Simulation summary

non-crystalline In–Ga–Zn oxide with [In]:[Ga]:[Zn] = 3:1:2, O atom (neighbours Ga at 1.88 Å (which has 4 O), In at 2.08 Å (5 O), Zn at 2.16 Å (4 O), In at 2.28 Å (6 O); 2.06 Å from the defect) at an O vacancy (charge +2; the missing O was bonded to 1 In, 1 Ga and 1 Zn; nearest metals Zn at 1.8 Å, Ga at 2.0 Å, In at 2.6 Å, In at 3.3 Å and In at 3.4 Å), spectrum broadened by 1 eV, photon energies calibrated using the experimental ZnO peak by r²SCAN with half a core hole (remark: such values missed their lab check; a learned potential made the glass; the structure isn't a minimum in HSE06) → O K-edge onset energy (σ = 0.25 Mb) 531.90 eV, O K-edge absorption centroid position in the 528–548 eV window 538.80 eV, O K-edge NEXAFS peak position (1st of 4) 533.9 eV, energy of the 2nd of 4 maxima in the oxygen K-edge X-ray absorption spectrum 536.8 eV, energy of the 3rd of 4 peaks in the O K-edge XAS spectrum 539.4 eV, energy of the 4th of 4 peaks in the oxygen K-edge X-ray absorption spectrum 541.2 eV